Simulation summary

gas-phase ligand exchange Ir(acac)(CO)2 + Al(CH3)3 → Ir(CH3)(CO)2 + Al(acac)(CH3)2, acac: acetylacetonate by ωB97X-D3(BJ) → Δ‡S at 298 K and 1 bar (singlet PES, referenced to separated reactants) -191.1 J/(mol K), ΔZPE‡ (singlet, relative to separated reactants) 4.7 kJ mol⁻¹
the aqueous cleavage of the Hf-O bond of Hf(OH)3-OHf(OH)3 (a cluster model of HfO2) by H2PO4⁻, 3 further explicit waters, etchant at 1 mol/L, a path on which the metal first binds the new group by PBE0-D3(BJ)/SMD//B3LYP-D4 (remark: this method missed its lab check; the metal has fewer neighbors than in many solids, so may react far more easily than its film; the metal may hold too few waters; ωB97M-V's barriers on metals are below measured ones; forms with a further bridge, which can be much lower, were left out) → activation free energy at 25 °C (largest rise from the reactants or any earlier minimum) 65.7 kJ mol⁻¹, per-bond log10 TST rate (rate in s⁻¹) for 1 M etchant at T = 25 °C 1.3
the gas-phase dissociation AlOCl2⁺ (rearranged) → AlCl2 + O⁺ by ωB97M-V//ωB97X-D3(BJ) (remark: not checked against measurements; unsure, as CCSD(T) disagrees) → reaction energy for dissociation at 0 K 8.21 eV
hafnon (HfSiO4), (H_{i}–P_{Si}) defect complex, charge -2, C1 symmetry, local vibrational mode: the highest of 2, mainly a stretch of Si-H by DFT (r2SCAN) (remark: the structure may be metastable in r2SCAN) → KE(defect H)/KE(mode) 0.97, angle between the c axis and the displacement of the defect H atom 66 degrees
the gas-phase dissociative ionization e⁻ + SnMe2(NH2)2 → SnMe(NH2)2 + CH3⁺ + 2 e⁻ by r²SCAN-D4//ωB97X-D3(BJ) (remark: not checked against measurements) → 0 K thermochemical limit for the reaction 12.63 eV
wurtzite-type Al0.67Sc0.33N with boron substituted on 16.7% of the cation sites, (0001) film, εxx = εyy = +2%, single SQS cell (Al24Sc16B8N48) by DFT (r2SCAN) (remark: the same calculation in r2SCAN+rVV10 missed its lab check) → ion-clamped dielectric constant perpendicular to c 5.27, εzz^∞ (z ∥ c) 5.42
cubic PtAl in P213 by DFT (PBEsol) (remark: not checked against measurements) → Schottky formation energy per f.u. (isolated vacancies) 3.38 eV, antisite defect pair formation energy in the dilute limit, without binding energy 3.85 eV, platinum vacancy-interstitial pair formation energy, defects far apart 5.70 eV, aluminum vacancy-interstitial pair formation energy, defects far apart 6.93 eV
vacuum-separated HfO2 (111) slab containing 8 cation planes and constructed from the non-centrosymmetric orthorhombic structure (space group Pca2_1), polar direction c, 45 Å² surface cell with 1 F⁻ attached to the positive face and 1 O exchanged for F on the negative face by r²SCAN+rVV10 (remark: not checked against measurements) → E_surf (mean of both faces, relative to the crystal and free HF and H2O at 0 K) 1.12 J m⁻², ΔE vs. bulk m-phase (P21/c) and free HF and H2O at 0 K 241.2 meV per cation, parent-crystal ΔE vs. bulk monoclinic (P21/c) 44.8 meV per cation, surface charge-pair formation energy E_f with respect to the clean film (per pair, HF in, H2O out, favorable if negative) -4.264 eV, electron potential energy in vacuum outside the positive polar surface minus that outside the negative one 0.85 eV, Δ(E_vac − E_VBM) relative to the bare film (bulk VBM, mean of the two faces) 0.20 eV
Ga-substituted Al0.67Sc0.33N in the layered hexagonal phase, kept flat, with Ga at 8.33% cation-site occupancy, lattice-matched in plane to wurtzite (0001), biaxially strained by 0%, one SQS supercell (Al28Sc16Ga4N48) by DFT (r2SCAN) (remark: the same calculation in HSE06 missed its lab check) → theoretical band gap (counting any defect levels) 1.90 eV
amorphous InGaZnO_x (In/Ga/Zn molar ratio 4/1/1), In atom (bonded to 6 O; 3.48 Å from the defect) at an O vacancy holding one H (charge -1; as H on metal; the missing O was bonded to 4 In; nearest metals In at 1.8 Å, In at 2.0 Å, In at 2.6 Å, In at 2.8 Å and In at 3.4 Å) by DFT (r2SCAN) (remark: such values missed their lab check, which had only other elements; a learned potential made the glass; it may ionize in a larger cell; metals trap two of the electrons, and in HSE06 such forms are almost never as stable as charge +1) → ¹¹⁵In NQCC (C_Q) 97 MHz, quadrupole asymmetry parameter η 0.08
substrate-free ZrO2 film 8 cation layers thick, cut parallel to the (-101) plane of the monoclinic P21/c crystal, adsorbate density 5 H2O/35 Å² on each face by one-shot HSE06 on r²SCAN+rVV10 orbitals and geometries (remark: this method missed its lab check; some molecules are loosely bound and turn easily; sensitive to the arrangement of H; the k-mesh can miss a band edge) → ionisation energy from the bulk band edge (mean of both faces) 6.97 eV
CH3NC(CH3)O* + O* -> CH3C(O)NCH2* + OH* on Ru (10-15) by r²SCAN+rVV10//rev-vdW-DF2 (remark: not checked against measurements) → reaction energy with each species adsorbed separately 0.37 eV
thermal ALD of IrAl on Al/Ir-terminated IrAl(110) from Ir(acac)(CO)2, then AlI3, then H2, doses: 10 Pa for 2 s then 100 Pa for 10 s then 100 Pa for 10 s, with 5 s purges, acac: acetylacetonate by a mean-field microkinetic model on r²SCAN+rVV10//rev-vdW-DF2 (worse than guessing on published processes) (remark: this model missed its lab check; growth from the precursor alone may be false; the model has no sink for the precursor's carbon, so any that stays limits growth) → bottom of the ALD process temperature window, scan of 50–400 °C 300 °C
gaseous HfEtCl3, name: trichloro(ethyl)hafnium by binary-encounter-Bethe (BEB) theory on Hartree-Fock orbitals with an ωB97M-V threshold (remark: not checked against measurements; Hartree-Fock's electronic state may differ from DFT's) → 70 eV total electron ionisation (EI) cross-section 17.9 Å², 100 eV total electron ionisation (EI) cross-section 17.4 Å², 200 eV total electron ionisation (EI) cross-section 13.6 Å², 500 eV total electron ionisation (EI) cross-section 7.92 Å², 1000 eV total electron ionisation (EI) cross-section 4.78 Å²
elementary step Ta(NH2)F5* → Ta(NH)F5* + H* on the N-terminated (10-11) surface of ε-phase TaN by rev-vdW-DF2 (remark: this method puts whole depositions too far uphill; a bond is so stretched that an adsorbate may be little more than its pieces) → reaction energy with each species adsorbed separately -1.28 eV
the reaction Rh(CH2CHCH2)3* → Rh(CH2CHCH2)2* + CH2CHCH2* on Rh(111) precovered with 5.1 O per nm², 1.57 nm² cell by optB88-vdW//rev-vdW-DF2 (remark: the same calculation in rev-vdW-DF2 missed its lab check on clean surfaces' barriers; only an estimate, as no saddle converged) → energy barrier for the surface reaction from the adsorbed initial state 0.50 eV